With r2SCAN, we obtain for WCr$_{3}$ in #123 a reflectivity (450 nm) of 58 %, a reflectivity (550 nm) of 58 %, a reflectivity (633 nm) of 59 % and a reflectivity (650 nm) of 59 %.

Calculations on CsPaSe2 in P21/m with r2SCAN+rVV10 yield a protactinium 6d density of states at the Fermi energy per eV per protactinium atom of 0.31, a protactinium 5f density of states at the Fermi energy per eV per protactinium atom of 1.52 and a selenium 4p density of states at the Fermi energy per eV per selenium atom of 0.028.

With r2SCAN, we obtain for Y4InGaO in Cmcm a 4d-projected electron count per Y site in the occupied bands of 1.8, a normalized first moment of the occupied Y 4d projected density of states about E$_{F}$ of -2.17 eV, a 5s-projected electron count per In site in the occupied bands of 1.2, a normalized first moment of the occupied In 5s projected density of states about E$_{F}$ of -5.66 eV, a 5p-projected electron count per In site in the occupied bands of 2.7 and a normalized first moment of the occupied In 5p projected density of states about E$_{F}$ of -1.47 eV.

Calculations on TaOsSb in F-43m with r2SCAN shifted to the HSE06 gap yield a direct absorption coefficient at 589 nm of 0.00 per μm and an ideal solar cell efficiency for a 0.5 μm thick absorber with direct absorption only of 6.2 %.

Calculations on Ba$_{2}$PtAu$_{3}$In$_{4}$ in #115 with r2SCAN yield a mass per unit volume of 9.72 g/cm^3.

Calculations on Ba$_{2}$CaAlSn$_{2}$ in #72 with r2SCAN yield a N(E$_{F}$) of 0.52 per eV per atom.

With r2SCAN, we obtain for Heusler InAu2Pr a wavelength at the reflectance minimum of 400 nm and a reflectance at the dip of 41 %.

Calculations on La$_{2}$ScMg$_{5}$ in #139 with r2SCAN yield a resistivity–mean free path product along the worst axis of 25.7 ×10⁻¹⁶ Ω m² and a transport spin polarization of -9 %.